Computed values

Measurements on K (Im-3m) find a shear modulus of 1.3 GPa (bcc), a Young's modulus of 3.5 GPa, a C11 of 3.69 GPa (single crystal, 298 K) and a C12 of 3.15 GPa (bcc, single crystal, 295 K). Calculations on bcc potassium with PW91 yield a density of states within about 0.2 eV of the Fermi energy of 0.752 states/eV per atom, a mean Fermi velocity ⟨v_F⟩ of 8.241 10⁵ m/s, a G_H of 1.24 GPa, an aggregate Young's modulus Y (VRH) of 3.33 GPa, an elastic constant C11 of 4.03 GPa and an elastic constant C12 of 3.36 GPa. Calculations on ordered Si0.75Sn0.25 (Fm-3m, #225) with DFT (PBEsol) yield a density of states within about 0.2 eV of the Fermi energy of 0.598 states/eV per atom and a mean Fermi velocity ⟨v_F⟩ of 11.76 10⁵ m/s. Calculations on Cu3Ag3Sn2 (Pmm2, #25) with DFT (LDA) yield a density of states within about 0.2 eV of the Fermi energy of 0.266 states/eV per atom. Calculations on InAuSb2 (P3m1, #156) with RPBE yield a density of states within about 0.2 eV of the Fermi energy of 0.519 states/eV per atom and a mean Fermi velocity ⟨v_F⟩ of 6.533 10⁵ m/s. Calculations on Sr2TiRuO6 (I4/m, #87) (-1% (110) biaxial strain) with DFT (PBE) yield a density of states within about 0.2 eV of the Fermi energy of 0.578 states/eV per atom, a strain-induced change in total energy of 2.914 meV/atom and a mean in-plane stress (negative in compression) of -3.737 GPa. Calculations on A15 Nb3Pt (Pm-3n) with DFT (PBEsol) yield a density of states within about 0.2 eV of the Fermi energy of 1.210 states/eV per atom. Calculations on Fe2PtNi (Cmmm) (-3% uniaxial strain along [001], other dimensions held) with DFT (LDA) yield a density of states within about 0.2 eV of the Fermi energy of 0.711 states/eV per atom, a mean Fermi velocity ⟨v_F⟩ of 3.819 10⁵ m/s, a spin polarization near the Fermi level of -30.79 % and a largest atomic spin magnetic moment of 2.607 μB. Calculations on Ba2RuTaO6 (P4/mmm, #123) with DFT (LDA) yield a density of states within about 0.2 eV of the Fermi energy of 0.390 states/eV per atom, a spin polarization near the Fermi level of -7.50 % and a largest atomic spin magnetic moment of 0.396 μB. With MS2, we obtain for CrMoN3F3 (Cm, #8) a density of states within about 0.2 eV of the Fermi energy of 0.097 states/eV per atom, a spin polarization near the Fermi level of -2.31 % and a largest atomic spin magnetic moment of 1.205 μB. With DFT (PBEsol), we obtain for Ga3AlN2P2 (P3m1, #156) (+2% (11-20) biaxial strain) a density of states within about 0.2 eV of the Fermi energy of 0.091 states/eV per atom, a strain-induced change in total energy of 7.695 meV/atom and a mean in-plane stress (negative in compression) of 4.109 GPa. Calculations on IrPtCoAl3 (P4mm) with DFT (r2SCAN) yield a density of states within about 0.2 eV of the Fermi energy of 0.337 states/eV per atom. With DFT (LDA), we obtain for YScAs2 (P4/mmm) a density of states within about 0.2 eV of the Fermi energy of 0.120 states/eV per atom, a G_H of 58.56 GPa, an aggregate Young's modulus Y (VRH) of 144.9 GPa, an elastic constant C11 of 166.1 GPa, an elastic constant C12 of 81.84 GPa and an elastic constant C13 of 27.54 GPa. Calculations on NbTaV2Si4 (Pmmm) (on the lattice of HfTaV2Si4) with RPBE yield a density of states within about 0.2 eV of the Fermi energy of 0.620 states/eV per atom. Calculations on Cu3PS4 (Pm) (+1.6% biaxial strain in the (001) plane) with DFT (PBEsol) yield a density of states within about 0.2 eV of the Fermi energy of 0.402 states/eV per atom and a strain-induced change in total energy of 4.179 meV/atom. Calculations on Hf4Zr3Mn (Pmm2, #25) (strained +1.12% in shear between [001] and [010]) with DFT (LDA) yield a density of states within about 0.2 eV of the Fermi energy of 1.065 states/eV per atom, a spin polarization near the Fermi level of 4.79 % and a largest atomic spin magnetic moment of 3.084 μB. Calculations on ordered Ta0.5Nb0.5Al3 (P-6m2, #187) with optB88-vdW yield a density of states within about 0.2 eV of the Fermi energy of 0.476 states/eV per atom. Calculations on Pt6GaPb (P4/mmm) (+1% biaxial strain in the (100) plane) with WC yield a density of states within about 0.2 eV of the Fermi energy of 0.512 states/eV per atom. With AM05, we obtain for B2 cobalt aluminide (Pm-3m, #221) (at 5 GPa) a density of states within about 0.2 eV of the Fermi energy of 0.426 states/eV per atom and a mean Fermi velocity ⟨v_F⟩ of 3.208 10⁵ m/s. With DFT (PBEsol), we obtain for SnZnO2 (P-6m2, #187) (at the lattice parameters of CuZnO2) a density of states within about 0.2 eV of the Fermi energy of 0.213 states/eV per atom and a mean Fermi velocity ⟨v_F⟩ of 5.213 10⁵ m/s. With SCAN, we obtain for Ni2PtPd (P4/mmm, #123) a density of states within about 0.2 eV of the Fermi energy of 0.969 states/eV per atom, a mean Fermi velocity ⟨v_F⟩ of 3.597 10⁵ m/s, a spin polarization near the Fermi level of -66.02 % and a largest atomic spin magnetic moment of 1.009 μB. Calculations on HfZr2TiSi4 (Pm, #6) (+0.8% (100) biaxial strain) with DFT (PBE) yield a density of states within about 0.2 eV of the Fermi energy of 0.265 states/eV per atom. Calculations on Ni3Sb (Pm-3m) with rSCAN yield a density of states within about 0.2 eV of the Fermi energy of 0.883 states/eV per atom and a mean Fermi velocity ⟨v_F⟩ of 2.686 10⁵ m/s. Calculations on AuAg2PdIn (R3m) (-3.6% biaxial strain in the (0001) plane) with DFT (r2SCAN) yield a density of states within about 0.2 eV of the Fermi energy of 0.287 states/eV per atom, a strain-induced change in total energy of 17.80 meV/atom and a mean in-plane stress (negative in compression) of -5.282 GPa. With PBE+rVV10L, we obtain for a 2D slab of NbWTe4 a density of states within about 0.2 eV of the Fermi energy of 0.669 states/eV per atom.